dissociative electron attachment to gas-phase GaO$_{2}$ yielding O⁻ and GaO | r2SCAN-D4//ωB97X-D3(BJ) (remark: not checked against measurements) | 0 K thermochemical threshold energy: 1.87 eV
an isolated pair of neutral Cr and Ba atoms, lowest electronic state found, relative to the separate atoms | scalar-relativistic r2SCAN (remark: not checked against measurements) | energy relative to the separated atoms at R = 0.3 Å: 8315.8 eV | energy relative to the separated atoms at R = 0.35 Å: 5621.6 eV | energy relative to the separated atoms at R = 0.4 Å: 3958.9 eV | energy relative to the separated atoms at R = 0.45 Å: 2843.7 eV | energy relative to the separated atoms at R = 0.5 Å: 2041.3 eV | energy relative to the separated atoms at R = 0.6 Å: 1099.1 eV
zinc blende AlN co-doped with 25% Zn and 25% Ti on the cation sites, zero stress, one Al$_{24}$Zn$_{12}$Ti$_{12}$N$_{48}$ special quasirandom structure (SQS) | LDA (remark: not checked against measurements) | ΔE relative to wurtzite: 34.0 meV per formula unit
hydroxyl-covered monoclinic HfO$_{2}$(-111) with OH densities of 2.3 nm⁻² (terminal) and 2.3 nm⁻² (bridging), C atom (bonded to 2 F and C) of intact adsorbed hexafluorobutadiene, adsorbed at an areal density of 0.76/nm² | HSE06 ΔSCF on r2SCAN+rVV10 geometries (remark: not checked against measurements; a bond of the surface opens) | C 1s binding energy shift relative to C bonded to 2 F and C in gas-phase C$_{4}$F$_{6}$: -1.62 eV
the reaction TiCpCl3* → Ti(cyclo[CCHCHCHCH])Cl3* + H* on Al-terminated Al3Ti(110) | rev-vdW-DF2 (remark: this method missed its lab check) | energy barrier for the surface reaction from the adsorbed initial state: 1.00 eV | transition-state energy relative to the gas-phase reactant: 0.08 eV
gaseous [GeF2]2 | PBE0-D3(BJ) | shortest Ge-F bond in the coordination sphere of the central atom: 1.746 Å | longest Ge-F bond length, centre to ligand: 1.976 Å | IAO atomic charge at the Ge center: 1.06 e | central-atom Ge charge from Bader charge analysis: 1.50 e | d(M···M), M = central atom: 3.113 Å
wurtzite ZnO with Cd on 25% of the cation sites, (0001) film at +3% biaxial strain, one quasi-random Zn36Cd12O48 cell | HSE06 on r2SCAN+rVV10 geometries (remark: this method missed its lab check) | calculated band gap (counting any defect levels): 2.04 eV
cubic dysprosium(III) oxide, Mo$_\text{Dy}$, site 8a, first coordination shell 6 × O, average site–O distance 2.28 Å | r2SCAN with HSE06 band edges (remark: a charge may not be stable) | lowest stable charge state q: -1 e
argutite (germanium oxide), C$_\text{O}$ | HSE (remark: the host's gap may be too narrow) | charge-state transition level (0/-) referenced to the VBM: 2.12 eV | charge-state transition level (0/-) under the CBM: 1.69 eV
cubic copper (space group No. 225), Al_Cu–Ti_Cu defect pair, supercell with 108 lattice sites | r²SCAN (remark: not checked against measurements; only an order of magnitude, with no vibrational entropy) | log₁₀ K$_{eq}$ for the pairing reaction X + Y ⇌ XY at 100 °C (dilute limit, concentrations normalized per host atom): 1.7 | log₁₀ K$_{eq}$ for the pairing reaction X + Y ⇌ XY at 400 °C (dilute limit, concentrations normalized per host atom): 1.6
O(2×2)/Ru(0001) surface with hcp-site O at 1/4 ML coverage, Si atom (in SiH; bonded to H, and to O and 2 Ru of the surface) of reacted SiH3 (split into SiH2 (on O and Ru) and H (on Ru)), adsorbed at an areal density of 0.99/nm² | r2SCAN ΔSCF on r2SCAN+rVV10 geometries (remark: not checked against measurements; other products may be lower) | Si 2p3/2 CLS relative to Si coordinated to 4 H in an isolated SiH$_{4}$ molecule, with the pre-adsorption surface work function added: -2.16 eV | initial-state Si 2p3/2 CLS vs Si bonded to 4 H in SiH$_{4}$(g), after adding Φ of the adsorbate-free surface: 1.27 eV | final-state (FS) term of the Si 2p3/2 CLS (ref. Si bound to 4 H in SiH$_{4}$ gas, adsorbate-free surface WF added): -3.43 eV
2H-MoS2 (space group P63/mmc), Bi on S's site | r2SCAN+rVV10 | QTAIM charge of the Bi atom with the defect in the 0 charge state: 0.45 e | QTAIM charge of the Bi atom with the defect in the -1 charge state: 0.30 e
β-ZrF$_{4}$(100) decorated with a single ZrF$_{4}$ unit, reaction ZrCl* + F* + SiCl4(g) → ZrCl2* + SiFCl3(g) at the added Zr atom (originally bonded to 6 F), simulation cell with a 1.54 nm² cross-section parallel to the surface | rev-vdW-DF2//r2SCAN+rVV10 (remark: not checked against measurements) | reaction energy ΔE for taking up the ligand: -0.18 eV
zinc blende GaN with Zn on 33.3% of the cation sites and Nb on 16.7% of the cation sites, stress-free, one quasi-random Ga24Zn16Nb8N48 cell | HSE06 on r2SCAN+rVV10 geometries (remark: not checked against measurements) | valence band offset relative to the wurtzite phase (anion-aligned): -0.21 eV | ΔCBM vs. wurtzite, anion alignment: -0.50 eV
cubic OsAl (space group No. 221), bound C–vacancy pair, with the vacancy on the Os site,, C with 2 Al and 3 Os neighbors, including vacancy formation, C and Os chemical potentials from diamond and pure Os | r²SCAN (remark: not checked against measurements) | solution energy E$_{sol}$ excluding zero-point energy: 2.84 eV
cubic iridium (space group No. 225), substitutional Ta solute on the Ir site at a coherent (111) twin boundary | r²SCAN (remark: this method missed its lab check; the reference site may not be converged) | Δγ per 1% of sites (dilute random solution estimate): -10.4 mJ/m²